When an isolated neutral He–Cu atom pair (classical trajectories on the repulsive branch of the lowest potential curve found, at the stated c.m. energy) is calculated with scalar-relativistic PBE0 (remark: not checked against measurements), the momentum-transfer cross section (at 100 eV) is 1.15 Å², the momentum-transfer cross section (at 300 eV) is 0.558 Å², the momentum-transfer cross section (at 1000 eV) is 0.224 Å² and the momentum-transfer cross section (at 3000 eV) is 0.0810 Å².
When an isolated neutral Li–W atom pair (classical trajectories on the repulsive branch of the lowest potential curve found, at the stated c.m. energy) is calculated with scalar-relativistic CCSD(T) (remark: not checked against measurements; less sure, as one determinant describes the pair poorly), the momentum-transfer cross section (at 100 eV) is 2.10 Å², the momentum-transfer cross section (at 300 eV) is 1.13 Å², the momentum-transfer cross section (at 1000 eV) is 0.515 Å² and the momentum-transfer cross section (at 3000 eV) is 0.218 Å².
When an isolated pair of neutral H and Ni atoms (lowest electronic state found, classical scattering by the repulsive part of the potential, by centre-of-mass energy) is calculated with scalar-relativistic CCSD(T) (remark: not checked against measurements; less sure, as one determinant describes the pair poorly), the momentum-transfer cross section (at 100 eV) is 0.713 Å², the momentum-transfer cross section (at 300 eV) is 0.341 Å², the momentum-transfer cross section (at 1000 eV) is 0.123 Å² and the momentum-transfer cross section (at 3000 eV) is 0.0368 Å².
We ran scalar-relativistic r2SCAN on an isolated neutral N–Bi atom pair (classical trajectories on the repulsive branch of the lowest potential curve found, at the stated c.m. energy) (remark: not checked against measurements) and found that its momentum-transfer cross section (at 100 eV) is 3.32 Å², its momentum-transfer cross section (at 300 eV) is 1.96 Å², its momentum-transfer cross section (at 1000 eV) is 0.981 Å² and its momentum-transfer cross section (at 3000 eV) is 0.461 Å².
We ran scalar-relativistic CCSD(T) on an isolated pair of neutral Ga and Tc atoms (lowest electronic state found, classical scattering by the repulsive part of the potential, by centre-of-mass energy) (remark: not checked against measurements) and found that its momentum-transfer cross section (at 100 eV) is 4.25 Å², its momentum-transfer cross section (at 300 eV) is 2.64 Å², its momentum-transfer cross section (at 1000 eV) is 1.44 Å² and its momentum-transfer cross section (at 3000 eV) is 0.785 Å².
When an isolated neutral V–Mn atom pair (classical trajectories on the repulsive branch of the lowest potential curve found, at the stated c.m. energy) is calculated with scalar-relativistic LDA (remark: not checked against measurements), the momentum-transfer cross section (at 100 eV) is 2.69 Å², the momentum-transfer cross section (at 300 eV) is 1.74 Å², the momentum-transfer cross section (at 1000 eV) is 0.983 Å² and the momentum-transfer cross section (at 3000 eV) is 0.497 Å².
When an isolated neutral Ni–Te atom pair (classical trajectories on the repulsive branch of the lowest potential curve found, at the stated c.m. energy) is calculated with scalar-relativistic LDA (remark: not checked against measurements), the momentum-transfer cross section (at 100 eV) is 4.25 Å², the momentum-transfer cross section (at 300 eV) is 2.77 Å², the momentum-transfer cross section (at 1000 eV) is 1.52 Å² and the momentum-transfer cross section (at 3000 eV) is 0.808 Å².
We ran scalar-relativistic CCSD(T) on an isolated neutral Kr–Sb atom pair (classical trajectories on the repulsive branch of the lowest potential curve found, at the stated c.m. energy) (remark: not checked against measurements) and found that its momentum-transfer cross section (at 100 eV) is 5.39 Å², its momentum-transfer cross section (at 300 eV) is 3.29 Å², its momentum-transfer cross section (at 1000 eV) is 1.81 Å² and its momentum-transfer cross section (at 3000 eV) is 0.945 Å².
When an isolated neutral P–Tl atom pair (classical trajectories on the repulsive branch of the lowest potential curve found, at the stated c.m. energy) is calculated with scalar-relativistic CCSD(T) (remark: not checked against measurements), the momentum-transfer cross section (at 100 eV) is 4.23 Å², the momentum-transfer cross section (at 300 eV) is 2.64 Å² and the momentum-transfer cross section (at 1000 eV) is 1.42 Å².
When an isolated neutral K–Tc atom pair (classical trajectories on the repulsive branch of the lowest potential curve found, at the stated c.m. energy) is calculated with scalar-relativistic PBE0 (remark: not checked against measurements), the momentum-transfer cross section (at 100 eV) is 3.95 Å², the momentum-transfer cross section (at 300 eV) is 2.42 Å², the momentum-transfer cross section (at 1000 eV) is 1.29 Å² and the momentum-transfer cross section (at 3000 eV) is 0.630 Å².
We ran scalar-relativistic r2SCAN on an isolated pair of neutral P and Mo atoms (lowest electronic state found, classical scattering by the repulsive part of the potential, by centre-of-mass energy) (remark: not checked against measurements) and found that its momentum-transfer cross section (at 100 eV) is 3.80 Å², its momentum-transfer cross section (at 300 eV) is 2.32 Å², its momentum-transfer cross section (at 1000 eV) is 1.14 Å² and its momentum-transfer cross section (at 3000 eV) is 0.548 Å².
We ran scalar-relativistic CCSD(T) on an isolated pair of neutral Fe and Lu atoms (lowest electronic state found, classical scattering by the repulsive part of the potential, by centre-of-mass energy) (remark: not checked against measurements; less sure, as one determinant describes the pair poorly) and found that its momentum-transfer cross section (at 100 eV) is 3.78 Å² and its momentum-transfer cross section (at 300 eV) is 2.51 Å².
We ran scalar-relativistic LDA on an isolated neutral Ar–Ge atom pair (classical trajectories on the repulsive branch of the lowest potential curve found, at the stated c.m. energy) (remark: not checked against measurements) and found that its momentum-transfer cross section (at 100 eV) is 3.69 Å², its momentum-transfer cross section (at 300 eV) is 2.11 Å², its momentum-transfer cross section (at 1000 eV) is 1.05 Å² and its momentum-transfer cross section (at 3000 eV) is 0.512 Å².
When an isolated neutral Li–S atom pair (classical trajectories on the repulsive branch of the lowest potential curve found, at the stated c.m. energy) is calculated with scalar-relativistic PBE0 (remark: not checked against measurements), the momentum-transfer cross section (at 100 eV) is 1.39 Å², the momentum-transfer cross section (at 300 eV) is 0.672 Å², the momentum-transfer cross section (at 1000 eV) is 0.247 Å² and the momentum-transfer cross section (at 3000 eV) is 0.0761 Å².
We ran scalar-relativistic ωB97M-V on an isolated pair of neutral In and Bi atoms (lowest electronic state found, classical scattering by the repulsive part of the potential, by centre-of-mass energy) (remark: not checked against measurements) and found that its momentum-transfer cross section (at 100 eV) is 5.89 Å², its momentum-transfer cross section (at 300 eV) is 3.93 Å², its momentum-transfer cross section (at 1000 eV) is 2.30 Å² and its momentum-transfer cross section (at 3000 eV) is 1.28 Å².
When an isolated neutral V–Te atom pair (classical trajectories on the repulsive branch of the lowest potential curve found, at the stated c.m. energy) is calculated with scalar-relativistic CCSD(T) (remark: not checked against measurements), the momentum-transfer cross section (at 100 eV) is 4.69 Å², the momentum-transfer cross section (at 300 eV) is 2.88 Å², the momentum-transfer cross section (at 1000 eV) is 1.48 Å² and the momentum-transfer cross section (at 3000 eV) is 0.763 Å².
We ran scalar-relativistic PBE0 on an isolated neutral S–K atom pair (classical trajectories on the repulsive branch of the lowest potential curve found, at the stated c.m. energy) (remark: not checked against measurements) and found that its momentum-transfer cross section (at 100 eV) is 3.40 Å², its momentum-transfer cross section (at 300 eV) is 1.96 Å², its momentum-transfer cross section (at 1000 eV) is 0.849 Å² and its momentum-transfer cross section (at 3000 eV) is 0.367 Å².
We ran scalar-relativistic CCSD(T) on an isolated neutral O–Hg atom pair (classical trajectories on the repulsive branch of the lowest potential curve found, at the stated c.m. energy) (remark: not checked against measurements) and found that its momentum-transfer cross section (at 100 eV) is 3.13 Å², its momentum-transfer cross section (at 300 eV) is 1.91 Å², its momentum-transfer cross section (at 1000 eV) is 0.992 Å² and its momentum-transfer cross section (at 3000 eV) is 0.480 Å².
We ran scalar-relativistic Hartree-Fock on an isolated neutral Zn–Tl atom pair (classical trajectories on the repulsive branch of the lowest potential curve found, at the stated c.m. energy) (remark: not checked against measurements) and found that its momentum-transfer cross section (at 100 eV) is 4.82 Å², its momentum-transfer cross section (at 300 eV) is 3.12 Å², its momentum-transfer cross section (at 1000 eV) is 1.74 Å² and its momentum-transfer cross section (at 3000 eV) is 0.966 Å².
We ran scalar-relativistic MP2 on an isolated neutral Ba–Pt atom pair (classical trajectories on the repulsive branch of the lowest potential curve found, at the stated c.m. energy) (remark: not checked against measurements; less sure, as one determinant describes the pair poorly) and found that its momentum-transfer cross section (at 1000 eV) is 2.28 Å² and its momentum-transfer cross section (at 3000 eV) is 1.28 Å².
When an isolated neutral Mn–Lu atom pair (classical trajectories on the repulsive branch of the lowest potential curve found, at the stated c.m. energy) is calculated with scalar-relativistic LDA (remark: not checked against measurements), the momentum-transfer cross section (at 100 eV) is 3.74 Å², the momentum-transfer cross section (at 300 eV) is 2.49 Å², the momentum-transfer cross section (at 1000 eV) is 1.47 Å² and the momentum-transfer cross section (at 3000 eV) is 0.812 Å².
We ran scalar-relativistic Hartree-Fock on an isolated neutral F–Os atom pair (classical trajectories on the repulsive branch of the lowest potential curve found, at the stated c.m. energy) (remark: not checked against measurements) and found that its momentum-transfer cross section (at 100 eV) is 3.00 Å², its momentum-transfer cross section (at 300 eV) is 1.84 Å², its momentum-transfer cross section (at 1000 eV) is 0.989 Å² and its momentum-transfer cross section (at 3000 eV) is 0.490 Å².
We ran scalar-relativistic PBE0 on an isolated neutral B–Ca atom pair (classical trajectories on the repulsive branch of the lowest potential curve found, at the stated c.m. energy) (remark: not checked against measurements) and found that its momentum-transfer cross section (at 100 eV) is 1.99 Å², its momentum-transfer cross section (at 300 eV) is 1.04 Å², its momentum-transfer cross section (at 1000 eV) is 0.409 Å² and its momentum-transfer cross section (at 3000 eV) is 0.155 Å².
When an isolated neutral N–Ar atom pair (classical trajectories on the repulsive branch of the lowest potential curve found, at the stated c.m. energy) is calculated with scalar-relativistic r2SCAN (remark: not checked against measurements), the momentum-transfer cross section (at 100 eV) is 2.06 Å², the momentum-transfer cross section (at 300 eV) is 1.17 Å², the momentum-transfer cross section (at 1000 eV) is 0.483 Å² and the momentum-transfer cross section (at 3000 eV) is 0.189 Å².